First-principles data

| Compound | Symmetry | Case | Functional | Donor depth below Ec [eV] | Acceptor transition level relative to the valence band maximum [eV] | Ionisation energy of the defect's deepest level with respect to the closer band edge [eV] |
|---|---|---|---|---|---|---|
| Sr₂AlNbO₆ | Fm3̄m | O-site vacancy | r2SCAN, against HSE06's band edges | 0.53 | 4.18 | 1.15 |